DFT results

Si-N bond breaking in silicon nitride (modeled by the cluster SiF3-NHSiH3) by H2O with assistance from 1,2-ethanediamine in aqueous solution, 3 further explicit waters, etchant at 1 mol/L, an alternative to the lowest path found, associative path by ωB97M-V/C-PCM//B3LYP-D4 (remark: this method missed its lab check; rough, as a constrained structure stands in for a saddle; ωB97M-V's Si-N barriers are far below those from measured etch rates) => free energy of activation ΔG_act (25 °C, max. rise from reactants or any prior minimum) 63.1 kJ/mol
aqueous cleavage of the Si-O bond of Si(OH)2-O in the ring Si(OH)2O(SiH2O)4 (a cluster model of SiO2) by HF, 3 further explicit waters, etchant at 1 mol/L, an alternative to the lowest path found, associative path by LC-ωPBE-D3(BJ)/SMD//B3LYP-D4 (remark: this method missed its lab check) => free energy of activation ΔG_act (25 °C, max. rise from reactants or any prior minimum) 48.9 kJ/mol